Task: estimate the hybrid DFT (HSE06) result for the v(N)-Al(Si) complex in β-Si3N4 (P63/m, no. 176) (charge +1, spin 1/2, on the N site with 3 Si at a mean 1.73 Å, about Cs symmetry, nucleus: N with 2 Si at 1.72 Å and 1 Al at 1.77 Å, 3.21 Å from the atom with the most spin) (remark: this charge is never the stable one).
Answer: isotropic hyperfine parameter A_iso of ¹⁴N 4.96 MHz, ¹⁴N dipolar HFCC A_dip (A∥ = A_iso + 2A_dip) 0.97 MHz, ¹⁴N nuclear quadrupole coupling constant -1.60 MHz, η_Q 0.61, net spin within the atom's Voronoi cell 0.019 electrons and s contribution to the site's PAW-sphere spin magnetisation 0.002 electrons

Task: estimate the hybrid DFT (HSE06) result for Ru(Al) in alpha-Al2O3 (R-3c, no. 167) (net spin 1 μB at charge -4 and 0 μB at charge -5) (remark: one charge is never the lowest (negative U); an unsure charge correction; such energies were too low in their lab check).
Answer: vertical optical transition energy for electron ionization at q = -5 1.88 eV and photon energy of vertical emission on hole capture at charge -5, if radiative 6.23 eV

Task: estimate the PBEsol + dilute-defect thermodynamics result for NiSi (Pnma, no. 62) (0.2 at.% excess Si) (remark: the same calculation in r2SCAN missed its lab check on diffusion in compounds; a lower path may exist).
Answer: effective diffusion activation energy along [100] at 300 °C, Ni vacancy mechanism, sum of formation and migration energies 2.61 eV, effective activation energy for diffusion along a via the Ni antisite-vacancy pair at 300 °C (formation + migration) 8.62 eV and effective activation energy for diffusion along a via the Si antisite-vacancy pair at 300 °C (formation + migration) 2.15 eV

Task: estimate the transition-state theory on r²SCAN+rVV10 result for the reaction La-O + NH3 → La-NH2 + H-O of one molecule with one La-O bond in LaAlO3 in the amorphous state (at one 2.37 Å bond picked for a low product, with the attacked La bonded to 6 O, and the leaving O to 4 La at angles of 96°, 115° and 138° to the bond) (remark: not checked against measurements; a learned potential made the glass; other bonds change too; the search is unsure in glasses with a metal; includes the molecule's move from another atom, where it may react more easily; the attacked bond doesn't fully break; no tunnelling or back reaction).
Answer: base-10 logarithm of the unimolecular rate constant in s⁻¹ for reaction of the pre-reactive complex at 400 °C 0.6 and base-10 logarithm of the unimolecular rate constant in s⁻¹ for reaction of the pre-reactive complex at 900 °C 6.0

Q: What does ωB97M-V//ωB97X-D3(BJ) give for gaseous SnBrI2 (name: bromodiiodotin) (remark: not checked against measurements)?
A: The vertical IP is 8.54 eV, the adiabatic ionisation potential (AIP) is 7.89 eV and the adiabatic electron affinity (AEA) is 3.94 eV.

Q: What does DD-r²SCAN give for Bi on In's site in bixbyite In2O3 (Ia-3) (in its lowest form at each charge) (remark: not checked against measurements)?
A: The Ω_rel at q = 0 is 9.4 Å³, the minimum dE_f/dε over defect orientations for biaxial tensile strain in the (001) plane, charge state 0 is -113 meV/%, the largest (most positive or least negative) strain derivative of the formation energy among defect orientations, (001) biaxial tension, q = 0 is -101 meV/%, the strain derivative of the defect formation energy for uniaxial stress along [110] (tensile strain positive), charge state 0, minimum over defect orientations is -59 meV/% and the dE_f/dε for uniaxial stress ∥ [110] (ε > 0 in tension, q = 0, max. over orientations) is -10 meV/%.

Q: What does DLPNO-CCSD(T)/CBS//B3LYP-D4 plus ωB97M-V/SMD solvation give for the cleavage of the Si–Si bond in the Si cluster model SiH2(SiH3)-SiH3 by aqueous F⁻ (3 further explicit waters, etchant at 1 mol/L, associative path) (remark: this method missed its lab check)?
A: The G(reactant complex) − G(separated reactants) at 25 °C is 37.7 kJ mol⁻¹, the ΔG of TS1 for Si-F bond formation at 25 °C with respect to the separate reactants is 77.3 kJ mol⁻¹, the ΔG of the first intermediate (adduct) vs. separated reactants at 25 °C is 69.1 kJ mol⁻¹, the Gibbs free energy of the second intermediate (bond cleaved, new group on the central atom) relative to the separated reactants at 25 °C is 104.2 kJ mol⁻¹, the relative Gibbs energy of TS3 at 25 °C (Si-O bond formation and H transfer, separated reactants = 0) is 110.4 kJ mol⁻¹ and the G(product complex) − G(separated reactants) at 25 °C is -20.9 kJ mol⁻¹.

Task: estimate the DFT (PBEsol) result for polar orthorhombic (Pca21) HfO2 with Y on 12.5% of the cation sites and Ta on 12.5% of the cation sites (stress-free, one quasi-random Hf24Y4Ta4O64 cell, single domain, axis 1 the long one and 3 along the polarization as counted from fluorite) (remark: not checked against measurements).
Answer: piezoelectric constant e33 -1.45 C/m², piezoelectric constant e31 -1.72 C/m², piezoelectric constant e32 -1.43 C/m², piezoelectric constant e15 -0.25 C/m² and piezoelectric constant e24 0.74 C/m²

Task: estimate the hybrid DFT (HSE06) result for W on Ga's site in zinc-blende GaSb (F-43m).
Answer: minimum W–Sb interatomic distance in charge state +1 2.66 Å, off-centre displacement of the W atom at charge +1 0.11 Å, minimum W–Sb interatomic distance in charge state 0 2.65 Å, off-centre displacement of the W atom at charge 0 0.07 Å, minimum W–Sb interatomic distance in charge state -1 2.59 Å and off-centre displacement of the W atom at charge -1 0.02 Å

Q: What does transition-state theory on optB88-vdW//r²SCAN+rVV10 give for the reaction [C5H5N]H* + HfCl4 → [C5H5N]HfCl3* + HCl at a full inhibitor layer of pyridine (bound by pyridine + H* → C5H6N*; 1.4 per nm²) on amorphous TiO2 surface bearing 4.1 OH groups per nm² (1.46 nm² cell, gas at 10 Pa) (remark: not checked against measurements; a lower path may exist; an unconfirmed saddle; one patch of a glass that a learned potential made; the reference layer relaxed to a lower form; with estimated vibrations)?
A: The log10 of the net turnover frequency in s⁻¹ at 150 °C, neglecting competing reactions is -5.6, the log10 of the net turnover frequency in s⁻¹ at 250 °C, neglecting competing reactions is -2.0 and the log10 of the net turnover frequency in s⁻¹ at 350 °C, neglecting competing reactions is -0.3.

Task: estimate the DFT (PBEsol) result for HfO2:Ti (Pca2₁, Ti on 18.8% of cation sites) (stress-free, one quasi-random Hf26Ti6O64 cell) (remark: not checked against measurements).
Answer: mean electronic dielectric constant 5.59

Q: What does BEEF-vdW on rev-vdW-DF2 geometries give for an ordered monolayer of the phosphonic acid C6H7O3P (R-PO(OH)2 → RPO3* + H2, R = phenyl) on unmodified copper (111) (3.64 molecules per nm², 1 per cell) (remark: not checked against measurements)?
A: The reaction energy per molecule relative to the uncoated surface and gas-phase molecules (negative = favorable) is -0.12 eV and the bare-surface work function Φ_0 is 4.98 eV.

Task: estimate the ωB97M-V//r²SCAN+rVV10 result for the reaction C3H9OSi* + H* → C3H10OSi at a full inhibitor layer of (dimethylamino)trimethylsilane (bound by SiMe3(NMe2) + H* → SiC3H9* + C2H7N; 2.5 per nm²) on amorphous HfO2 with 6.7 OH per nm² (1.19 nm² cell) (remark: r2SCAN+rVV10 missed its lab check on layers' densities and losses; one patch of a glass that a learned potential made).
Answer: activation energy (E_act) 0.88 eV, ΔE_rxn to the adsorbed products 0.82 eV, ΔE_rxn to the separated products 2.36 eV and desorption energy of the gaseous by-product 1.54 eV

Q: What does r²SCAN with HSE06 band edges give for Mg(Al) in YAl3N4 (Cm, no. 8) (an ordered alloy, on the 2a site with 4 N neighbours at a mean 1.95 Å, with the pure elements as reservoirs) (remark: not checked against measurements)?
A: The defect formation enthalpy with the Fermi energy at midgap is 1.51 eV and the favoured charge state with the Fermi energy at the middle of the band gap is -1 e.

Q: What does r²SCAN+rVV10 give for MoOCl4 adsorbed on bare TiSi2 (C54) (001) (1.57 nm² cell) (remark: a lower, reacted state exists; the slab has a lower form)?
A: The minimum O(molecule)–Ti(surface) distance is 1.77 Å, the minimum Mo(molecule)–Si(surface) distance is 2.50 Å, the minimum Cl(molecule)–Ti(surface) distance is 2.35 Å, the maximum Mo-O bond strain in the molecule on adsorption is 19 % and the net Bader charge of the adsorbed molecule is -2.09 e.

Q: What does TASK on r²SCAN geometries give for GaN (P63mc) with O on 1.39% of the N sites (6.1×10²⁰ cm⁻³) (periodic array of neutral dopants, at the undoped r2SCAN lattice, no spin-orbit coupling) (remark: not checked against measurements)?
A: The E_F relative to the CB edge (undoped host, rigid bands, equal number of added electrons) is 0.943 eV and the Fermi-level DOS of the undoped crystal in the rigid-band approximation (RBA) at the same electron density n is 1.3e+21 per eV per cm³.